Simulation summary

Q: What does r²SCAN give for Sr6CuZn (Amm2)?
A: The net magnetization is 0.01 μB/atom.

Task: estimate the r²SCAN result for Mn2Pd8Te (Immm).
Answer: net magnetization 0.00 μB/atom

Task: estimate the r²SCAN result for monoclinic TlCoZrS3 (No. 11).
Answer: net magnetization 0.00 μB/atom

Q: What does r2SCAN+U+rVV10 give for monoclinic TlAgCo2Br6 (No. 15)?
A: The net magnetization is 0.00 μB/atom.